With HSE06, we obtain for the (100) surface of Ti2Te3 (C2/m) (6.0 Å film) a VBM depth below vacuum of 4.70 eV.
Calculations on a (10-10)-oriented AlGeO3 surface (P-31m, no. 162) (4.2 Å thick film) with MS-PBEl yield an electron affinity χ of 3.21 eV.
Calculations on AuAg intermetallic (Pmma, no. 51) with r²SCAN+SOC yield a V/N of 17.3 Å^3/atom.
With MACE-MPA-0 (machine-learned potential), we obtain for MgZrZn2 intermetallic (P4/mmm, no. 123) an arithmetic mean of the Voigt and Reuss shear moduli of 37.99 GPa, a Young's modulus (Voigt–Reuss–Hill average) of 95.61 GPa, a second-order elastic constant C11 of 91.80 GPa, a second-order elastic constant C12 of 48.32 GPa, a second-order elastic constant C13 of 54.42 GPa and a second-order elastic constant C33 of 96.77 GPa.
With HSE06, we obtain for GeC2N4 (Pn-3m, no. 224) a calculated VBM–CBM gap of 5.69 eV.
Calculations on the (11-20) surface plane of nickel boride NiB4 (R-3m, no. 166) (10.1 Å thick film) with vdW-DF3-opt2 yield a workfunction of 5.40 eV.
With HSE06, we obtain for the (001) surface plane of yttrium silver selenide Y2AgSe (Cmcm, no. 63) (6.2 Å thick film) a near-Fermi-level density of states (DOS, window half-width ≈ 0.2 eV) of 0.650 states/eV per atom.
With EAM (force field), we obtain for Ta5Au intermetallic (Cmmm, no. 65) (remark: doubtful: it relaxed to a cell whose proportions differ from the given one's by over 8%) a minimum optical phonon frequency ω_min at the Γ point (imaginary modes negative) of 55.84 1/cm.
With r2SCAN, we obtain for TiNbWCo9 intermetallic (Amm2, no. 38) a near-Fermi-level density of states (DOS, window half-width ≈ 0.4 eV) of 0.816 states/eV per atom.
With optB86b-vdW, we obtain for Y_Al× in Y3IrPd2Al3 intermetallic (P31m, no. 157) (vs. pure elements, 27 atoms/cell) (remark: doubtful: it includes the strain energy of another functional's geometry) a formation energy E_f of 1.07 eV.
With LDA, we obtain for CsKOs2F12 (R-3m) (remark: doubtful) a m_e* of 4.83 m0.
Calculations on Rh_Sc× in scandium rhodium nickel boride ScRh2NiB (P4/mmm, no. 123) (vs. pure elements, 30 atoms/cell) with PBEsol yield a formation energy E_f of 5.20 eV.